Calculated properties

| crystal | space group | case | functional | remark | workfunction [eV] |
|---|---|---|---|---|---|
| hexagonal AlNiSc(10-10) | #189 | 17.7-Å-thick slab | r2SCAN meta-GGA | - | 3.56 |
| tetragonal Co2Si2W(100) | #139 | 7.0-Å-thick slab | r2SCAN meta-GGA | - | 5.03 |
| tetragonal Ag8Au(100) | #139 | 17.2-Å-thick slab | HSE06 hybrid DFT | - | 4.06 |
| TiNi4Al5 | P4/mmm | (110) surface, 8.1 Å film | DFT-LDA | - | 4.64 |
| tetragonal Sn2V(100) | #140 | 10.0-Å-thick slab | BEEF-vdW | - | 4.60 |
| rhombohedral CoCu6(10-11) | #166 | 10.8-Å-thick slab | r2SCAN meta-GGA | - | 4.57 |
| tetragonal MoNi2Pt(100) | #119 | 5.4-Å-thick slab | HSE06 hybrid DFT | - | 4.89 |
| tetragonal OPRhY(100) | #129 | 5.9-Å-thick slab | GGA-PBEsol | - | 4.19 |
| rhombohedral Ca2LaN2(11-20) | #166 | 7.4-Å-thick slab | r²SCAN+SOC | doubtful | 2.05 |
| tetragonal Ba2MgSr(110) | #123 | 18.3-Å-thick slab | r²SCAN+SOC | doubtful: the differences between the cells may be largely numerical noise or rounding | 2.52 |
| tetragonal Al4CuMo(101) | #123 | 13.5-Å-thick slab | HISS | doubtful: the cells may differ in a second way, such as a distortion that only some of them made, so their differences needn't come from the stated change | 4.15 |
| orthorhombic Ca2PPt(010) | #38 | 4.3-Å-thick slab | r²SCAN+SOC | - | 2.09 |